First-principles data

electron-impact cracking of SbI3 gas to SbI2⁺ + I + 2e⁻ by B2GP-PLYP-D3(BJ)//ωB97X-D3(BJ) (remark: not checked against measurements) -> reaction threshold energy from thermochemistry at 0 K 9.80 eV
the gas-phase ion-pair formation e⁻ + C4H2 → CHCC⁺ + CH⁻ + e⁻, parent molecule: butadiyne by B2GP-PLYP-D3(BJ)//ωB97X-D3(BJ) (remark: not checked against measurements) -> reaction threshold energy from thermochemistry at 0 K 16.75 eV
gas-phase ion-pair formation e⁻ + Rh(MeCp)(CO)2 → Rh(CO)2⁺ + MeCp⁻ + e⁻ by PBE0-D3(BJ)//ωB97X-D3(BJ) (remark: not checked against measurements; a ground state's spin is unsure) -> reaction threshold energy from thermochemistry at 0 K 9.95 eV
gas-phase dissociative ionization e⁻ + GaMe(hfac) → Ga(hfac)⁺ + CH3 + 2 e⁻, hfac: hexafluoroacetylacetonato by ωB97M-V//ωB97X-D3(BJ) (remark: not checked against measurements) -> reaction threshold energy from thermochemistry at 0 K 10.48 eV
gas-phase ion-pair dissociation e⁻ + GeH2(OH)2 → GeH(OH)2⁺ + H⁻ + e⁻ by B2GP-PLYP-D3(BJ)//ωB97X-D3(BJ) (remark: not checked against measurements) -> reaction threshold energy from thermochemistry at 0 K 10.35 eV
the gas-phase dissociative ionization e⁻ + Sb(SiH3) → Sb⁺ + SiH3 + 2 e⁻ by PBE0-D3(BJ)//ωB97X-D3(BJ) (remark: not checked against measurements; an atom's spin-orbit lowering may be too small) -> reaction threshold energy from thermochemistry at 0 K 10.97 eV
electron-attachment-induced cleavage of vapor-phase CoOI2 into neutral CoOI and the atomic iodine anion by ωB97M-V//ωB97X-D3(BJ) (remark: not checked against measurements; a ground state's spin is unsure) -> reaction threshold energy from thermochemistry at 0 K -2.32 eV
gas-phase dissociative electron attachment e⁻ + Si(NMe2)4 → Si(NMe2)3⁻ + NMe2 by B2GP-PLYP-D3(BJ)//ωB97X-D3(BJ) (remark: not checked against measurements) -> reaction threshold energy from thermochemistry at 0 K 3.27 eV
the gas-phase dissociative ionization e⁻ + MoClBr2 → MoClBr + Br⁺ + 2 e⁻ by r2SCAN-D4//ωB97X-D3(BJ) (remark: not checked against measurements) -> reaction threshold energy from thermochemistry at 0 K 15.25 eV
electron-impact fragmentation of CHF=CF gas into the cation C2F2⁺ and the atomic anion H⁻, parent molecule: 1,2-difluorovinyl radical by PBE0-D3(BJ)//ωB97X-D3(BJ) (remark: not checked against measurements) -> reaction threshold energy from thermochemistry at 0 K 13.02 eV
gas-phase dissociative ionization e⁻ + ZrPhCl3 → ZrCl3 + Ph⁺ + 2 e⁻ by PBE0-D3(BJ)//ωB97X-D3(BJ) (remark: not checked against measurements) -> reaction threshold energy from thermochemistry at 0 K 11.61 eV
gas-phase dissociative electron attachment e⁻ + Mo(NtBu)2(NMe2)2 → Mo(NtBu)2(NMe2)⁻ + NMe2 by r2SCAN-D4//ωB97X-D3(BJ) (remark: not checked against measurements) -> reaction threshold energy from thermochemistry at 0 K 2.09 eV
the gas-phase dissociative electron attachment e⁻ + TaO(OMe)3 → TaO(OMe)2⁻ + OCH3 by ωB97M-V//ωB97X-D3(BJ) (remark: not checked against measurements) -> reaction threshold energy from thermochemistry at 0 K 3.90 eV
electron-attachment-induced cleavage of vapor-phase CoFCl into neutral CoF and the atomic chlorine anion by B2GP-PLYP-D3(BJ)//ωB97X-D3(BJ) (remark: not checked against measurements; a ground state's spin is unsure) -> reaction threshold energy from thermochemistry at 0 K 0.95 eV
gas-phase dissociative ionization e⁻ + MoCp(CO)(NO) → Mo(CO)(NO)⁺ + Cp + 2 e⁻ by PBE0-D3(BJ)//ωB97X-D3(BJ) (remark: not checked against measurements; the double hybrid and the other functionals disagree) -> reaction threshold energy from thermochemistry at 0 K 11.57 eV
gas-phase dissociative ionization e⁻ + 2-C5F8 → C2F5⁺ + CF3CC + 2 e⁻, parent molecule: octafluoro-2-pentyne by B2GP-PLYP-D3(BJ)//ωB97X-D3(BJ) (remark: this method's mean absolute error is over its lab check's limit) -> reaction threshold energy from thermochemistry at 0 K 14.58 eV
reaction HfF4(NH3)(g) + e⁻ → HfF4⁺(g) + NH3(g) + 2e⁻ by PBE0-D3(BJ)//ωB97X-D3(BJ) (remark: not checked against measurements) -> reaction threshold energy from thermochemistry at 0 K 14.85 eV
gas-phase dissociative ionization e⁻ + Si(nPr)Cl2 → SiCl2 + nPr⁺ (rearranged) + 2 e⁻ by CCSD(T)//ωB97X-D3(BJ) (remark: not checked against measurements) -> reaction threshold energy from thermochemistry at 0 K 9.19 eV
gas-phase ion-pair dissociation e⁻ + GaH2Cl → GaH2⁺ + Cl⁻ + e⁻ by B2GP-PLYP-D3(BJ)//ωB97X-D3(BJ) (remark: not checked against measurements) -> reaction threshold energy from thermochemistry at 0 K 7.99 eV
gas-phase dissociative electron attachment e⁻ + GaH2(OMe) → GaH2⁻ + OCH3 by r2SCAN-D4//ωB97X-D3(BJ) (remark: not checked against measurements) -> reaction threshold energy from thermochemistry at 0 K 2.69 eV
the gas-phase ion-pair formation e⁻ + dmamp → (CH3)2NCH2C(O)CH3⁺ + CH3⁻ + e⁻, parent molecule: 1-dimethylamino-2-methyl-2-propoxyl radical by B2GP-PLYP-D3(BJ)//ωB97X-D3(BJ) (remark: not checked against measurements) -> reaction threshold energy from thermochemistry at 0 K 7.66 eV
gas-phase dissociative electron attachment e⁻ + ZrCl2(OEt) → ZrCl2 + OEt⁻ by CCSD(T)//ωB97X-D3(BJ) (remark: not checked against measurements) -> reaction threshold energy from thermochemistry at 0 K 3.77 eV
gas-phase dissociative ionization e⁻ + BMe(NH3) → B(NH3)⁺ + CH3 + 2 e⁻ by ωB97M-V//ωB97X-D3(BJ) (remark: not checked against measurements) -> reaction threshold energy from thermochemistry at 0 K 9.59 eV
gas-phase dissociative ionization e⁻ + ZnMe(StBu) → Zn(StBu) + CH3⁺ + 2 e⁻ by B2GP-PLYP-D3(BJ)//ωB97X-D3(BJ) (remark: not checked against measurements) -> reaction threshold energy from thermochemistry at 0 K 12.81 eV
the gas-phase ion-pair formation e⁻ + PbH2 → PbH⁺ + H⁻ + e⁻ by B2GP-PLYP-D3(BJ)//ωB97X-D3(BJ) (remark: not checked against measurements) -> reaction threshold energy from thermochemistry at 0 K 8.79 eV
gas-phase ion-pair formation e⁻ + SiEt2Cl2 → SiEt2Cl⁺ + Cl⁻ + e⁻ by B2GP-PLYP-D3(BJ)//ωB97X-D3(BJ) (remark: not checked against measurements) -> reaction threshold energy from thermochemistry at 0 K 7.88 eV
electron-attachment-induced cleavage of vapor-phase VBr3 into neutral VBr2 and the atomic bromine anion by r2SCAN-D4//ωB97X-D3(BJ) (remark: not checked against measurements) -> reaction threshold energy from thermochemistry at 0 K -0.18 eV
gas-phase dissociative electron attachment e⁻ + AsH(tBu) → AsH⁻ + tBu by PBE0-D3(BJ)//ωB97X-D3(BJ) (remark: not checked against measurements) -> reaction threshold energy from thermochemistry at 0 K 1.12 eV
dissociative attachment of a free electron to SiOBr2 (gas phase, products SiOBr⁻ and Br) by CCSD(T)//ωB97X-D3(BJ) (remark: not checked against measurements) -> reaction threshold energy from thermochemistry at 0 K 0.23 eV
reaction SiCl2(C2H4)(g) + e⁻ → SiCl2⁺(g) + C2H4(g) + 2e⁻ by CCSD(T)//ωB97X-D3(BJ) (remark: not checked against measurements) -> reaction threshold energy from thermochemistry at 0 K 10.55 eV
gas-phase ion-pair formation e⁻ + PdCp(NH2) → PdCp⁺ + NH2⁻ + e⁻ by B2GP-PLYP-D3(BJ)//ωB97X-D3(BJ) (remark: not checked against measurements) -> reaction threshold energy from thermochemistry at 0 K 8.56 eV
gas-phase ion-pair formation e⁻ + ZrEtCl2 → ZrEtCl⁺ + Cl⁻ + e⁻ by r2SCAN-D4//ωB97X-D3(BJ) (remark: not checked against measurements) -> reaction threshold energy from thermochemistry at 0 K 8.16 eV